Calculated properties

Within r2SCAN, kesterite Ag2ZnSnTe4 is found to have a theoretical band gap of 0.4 eV. NaZn2F5 in Cmcm, No. 63 was studied in HSE06, where its theoretical least direct gap equals 6.47 eV. KPrF4 in Pnma, No. 62 was studied in r²SCAN+rVV10, where its energy of formation equals -4.0 eV/atom. Zr2MoPd (001) in P4/mmm, No. 123 was studied in the study of adsorption in HSE06 (starting from r²SCAN's structures), where its adsorption energy of CO by HSE06 equals -3.154 eV. Bi2TeO6 (131) in Cmce, No. 64 was studied in r2SCAN (remark: about 1.8 eV less on a face of like energy; the crystal distorts in a learned potential), where its semilocal electron affinity equals 4.89 eV and its semilocal ionisation energy equals 6.93 eV. Ga8AlGe3Br32 in C2/m, No. 12 was studied in rev-vdW-DF2, where its energy of formation equals -0.7 eV/atom. Hf6FeAl2 in P-62m, No. 189 was studied in r2SCAN, where its largest atomic moment equals 1.27 μB, its magnetisation equals 0.00 T, its size of the spin polarisation at Fermi level equals 0.00 % and its lead of parallel spins over the best other order equals -20 meV per magnetic atom. CoBe16Sn7Ge8As32 in P-4, No. 81 was studied in r2SCAN, where its volume equals 21 Å³/atom. ScGeO (101) in P4/nmm, No. 129 was studied in r2SCAN, where its surface energy equals 0.9 J/m2. Within r²SCAN+U, wolframite-type MnMoO4 in P2/c is found to have an elongation of the equilibrium shape of 1.13, a flatness of the equilibrium shape of 1.41, a share of the equilibrium shape on its main form of face of 26 %, a mean surface energy of the equilibrium shape of 0.65 J/m², a formation energy of a 5 nm particle of -2.006 eV per atom and a sphericity of the equilibrium shape of 0.90. Within r²SCAN+rVV10, NbWB2 in Amm2, No. 38 is found to have an energy of formation of -0.6 eV/atom. Within r2SCAN, Ni2AlSi3 in P-4m2, No. 115 is found to have a mean energy of a set of vacancies of 1.66 eV. Ca3Ni2In3 (20-1) in C2/m, No. 12 (spin-unpolarized) was studied in r2SCAN, where its surface energy equals 0.8 J/m2. Pt2GaSi2 (10-10) in P63/mmc, No. 194 was studied in r2SCAN (remark: on (10−10), nearest to Si), where its barrier to splitting adsorbed H2S in r2SCAN equals 0.10 eV and its transition-state energy for splitting H2S in r2SCAN equals -0.308 eV. Within r2SCAN, Nb3GaSi in Cmmm, No. 65 (remark: 51% if the elements aren't told apart) is found to have a share of the equilibrium shape on its main form of face of 26 %. Ba16LaAg8Sc7O32 (110) in I4/mmm, No. 139 was studied in r2SCAN (remark: may be polar), where its surface energy equals 1.2 J/m2. B2 ScCu in Pm-3m, No. 221 was studied in r2SCAN, where its shear modulus equals 45 GPa and its Young's modulus equals 116 GPa. SrBi2O6 in P-31m, No. 162 was studied in an optimally tuned hybrid (PBE-based), where its tuned share of exact exchange at short range equals 19.9 % and its spread of the Wannier function that it's tuned on equals 3.09 Å². Within r2SCAN, the (100) surface of HfAu3 in Pmmn is found to have a work function of 4.8 eV. Within B3LYP, Ag16Al8B8OS31 in P1, No. 1 is found to have a net moment of 0.0 μB/atom. Within r²SCAN+rVV10, NiIn3 in Pnma is found to have an energy of formation of -0.1 eV/atom. Within r2SCAN, Mg3TeO6 (01-12) in R-3, No. 148 (remark: on (01−12), nearest to Mg and O) is found to have a barrier to splitting adsorbed H2 in r2SCAN of 0.54 eV, a barrier to splitting gaseous H2 in r2SCAN of 0.296 eV and a transition-state energy for splitting H2 in r2SCAN of 0.30 eV. Within r2SCAN, Ag2InAlO4 (10-10) in P-3m1, No. 164 is found to have an ionization energy of 5.5 eV. Within r2SCAN, Ru5Rh7 in Cmmm is found to have a theoretical band gap of 0.0 eV.